Calculated properties

MACE-MPA-0 (machine-learned potential) predicts that LaCu2InO4 (#164) has an enthalpy of formation of -1.80 eV per atom.
MACE-MPA-0 (machine-learned potential) predicts that a (100)-oriented surface of Sr2CdO3 (#71) (10.6 Å thick) has a γ_surf of 1.11 J m-2.
HSE06 predicts that a (001)-oriented surface of Ti2Au (#139) (16.7 Å thick) (remark: doubtful: it includes the strain energy of another functional's geometry) has a γ_surf of 3.22 J m-2.
HSE06 predicts that Hf substituting for Nb in TaNbMo6 (P4/mmm) (1 in 4) (remark: doubtful: it includes the strain energy of another functional's geometry) has a ΔE_sub of 0.47 eV.
r2SCAN+SOC gives a neutral Pt-on-Bi antisite in Pt5InBi (P4/mmm) (28-atom cell, from the pure elements) (remark: doubtful: it includes the strain energy of another functional's geometry) a defect formation energy of 0.85 eV.
PBEsol predicts that Zr3Pt3Al2Ga (Amm2) has an enthalpy of formation of -1.04 eV per atom.
LDA gives a (110)-oriented surface of Cu2ZrS3 (#12) (10.9 Å thick) a CBM depth below vacuum of 4.82 eV.
r2SCAN+D3(BJ) gives a neutral S vacancy (site 3 of 3) in Sn4S3Se4Te (Pm) (24-atom cell) an average outward relaxation of the first-neighbor shell around the defect of 0.050 Å and a largest displacement of a host atom of 0.566 Å.
EAM (force field) gives Ag5Cu4 (#42) a lowest Γ-point phonon frequency excluding acoustic modes (imaginary reported as negative) of 78.62 cm^-1.
HSE06 gives Mg3Ga (#166) a calculated VBM–CBM gap of 0.00 eV.
r2SCAN gives a neutral He interstitial in Ca3Au9Sn2 (C2/m) (28-atom cell, from the pure elements) a defect formation energy of 1.08 eV.
PBEsol predicts that TiVC (#160) has a DOS near EF (about ±0.2 eV) of 0.850 states/eV per atom and an average electron speed at the Fermi level of 2.770 10⁵ m/s.